With mBEEF, we obtain for Mg<sub>2</sub>BeTe<sub>2</sub>Se (Cm, No. 8) a conduction-band effective mass of 0.28 mₑ.